| formula | method | remark | relative stability of substitutional Li (energy above the lowest-energy Li state there) [eV] | relative stability of the Li_Rh–V_Rh pair (energy above the most stable Li state there) [eV] | interstitial or interstitialcy Li defect energy, with the most stable Li state there as zero [eV] |
|---|---|---|---|---|---|
| Li diffusion in bulk fcc Rh | r2SCAN meta-GGA | this method missed its lab check | 0.00 | 1.79 | 3.10 |